First-principles data

PBEsol predicts that a neutral Au vacancy (16-fold site) in CaAu5 (F-43m) (24-atom cell, Ca-rich) has a defect formation energy of 0.02 eV.
r2SCAN predicts that neutral Si on the Ge site (Si$_{Ge}$) in SiGe (R$\bar{3}$m) (64-atom simulation cell, Si-rich chemical potentials) has a defect formation energy of 0.02 eV.
r2SCAN predicts that neutral Te on the Se site (Te$_{Se}$) in NbTaSe$_2$Te$_2$ (P$\bar{6}$m2) (24-atom supercell, referenced to the pure elements) (remark: doubtful: it includes the strain energy of another functional's geometry) has a defect formation energy of 0.78 eV.
PBE+D3(BJ) predicts that neutral W on the Ti site (W$_{Ti}$) in TiWS$_2$Te$_2$ (P$\bar{6}$m2) (24-atom supercell, referenced to the pure elements) has a defect formation energy of 1.81 eV.
PBE gives a neutral missing O atom (v$_{O}$) (next to 3 Pt) in PtIrO$_4$ (P$\bar{3}$m1) (24-atom supercell, referenced to the pure elements) (remark: doubtful: it includes the strain energy of another functional's geometry) a defect formation energy of 1.98 eV.
PBE gives a neutral P vacancy in Al3PAs2 (P3m1) (24-atom cell, from the pure elements) (remark: doubtful) a defect formation energy of 3.96 eV.
r2SCAN predicts that a neutral missing O atom (v$_{O}$) in EuO (Fm$\bar{3}$m) (32-atom simulation cell, O-rich chemical potentials) (remark: doubtful: it includes the strain energy of another functional's geometry) has a defect formation energy of 6.74 eV.
PBE predicts that neutral Ni on the S site (Ni$_{S}$) in millerite (NiS) (30-atom simulation cell, Ni-rich chemical potentials) (remark: doubtful: it includes the strain energy of another functional's geometry) has a defect formation energy of 1.20 eV.